DFT results

formula & space group & system & functional & remark & result & lab value \\
\hline
Al$_{2}$InGaO$_{6}$ & R3, no. 146 & - & DFT-PBE & - & average electron effective mass 0.31 m_e & - \\
SnZrSSe$_{3}$ & P3m1 & biaxially strained by -1.2% in the (0001) plane & rev-vdW-DF2 & - & mean atomic volume 24.7 A^3/atom & - \\
SnCSi$_{6}$ & P$\bar{4}$2m & - & SevenNet-l3i5 (machine-learned potential) & - & ΔH$_{f}$ 0.20 eV atom⁻¹ & - \\
Ga$_{4}$SbAs$_{3}$ & P$\bar{4}$3m & - & hybrid DFT (HSE06) & - & calculated energy band gap 0.68 eV & GaAs0.75Sb0.25 (alloy, F-43m): band gap = 1.08 eV (film, 300 K, photoemission) \\
ZnSiAs2 & R3m & - & DFT-PBEsol & - & ΔH$_{f}$ -0.07 eV atom⁻¹ & ZnSiAs2 (I-42d): formation enthalpy = -92.9 kJ/mol, or -0.241 eV/atom \\
BaSr2Nb3O9 & P4/mmm & - & DFT-PBE & - & crystal density 5.975 g/cm^3; ⟨d$_{NN}$⟩ 2.203 Å; unit-cell parameter a 4.078 Å; unit-cell parameter c 12.29 Å; mean Nb-site bond distance (CN = 6) 2.042 Å & - \\
Zr$_{3}$N & R$\bar{3}$c & - & PET-OMAD-S (machine-learned potential) & - & mean atomic volume 17.5 A^3/atom & - \\
TiAl$_{2}$SrO$_{6}$ & R32 & - & DFT-PBEsol & doubtful & average electron effective mass 1.50 m_e & - \\
SnGe4Te5 & Cm & - & DFT-PBE & - & mean atomic volume 29.0 A^3/atom & - \\
NbSi$_{2}$ & I4/mmm & cell parameters taken from WSi$_{2}$ & optB88-vdW & without LO-TO splitting & highest optical phonon frequency at Γ 377 cm⁻¹ & - \\
rutile GeO$_{2}$ & P4$_{2}$/mnm & - & DFT (r2SCAN) & - & lowest zone-center optical phonon frequency (negative if imaginary) 166.2 cm⁻¹ & - \\
AgYLiP$_{2}$ & Pmmm & uniaxial strain ∥ [010]: +1% & DFT-PBEsol & - & unit-cell parameter a 3.844 Å; length of lattice vector b 3.945 Å; unit-cell parameter c 5.539 Å; crystal density 5.253 g/cm^3; ⟨d$_{NN}$⟩ 2.501 Å; shortest P–neighbor distance in the first coordination shell 2.208 Å & - \\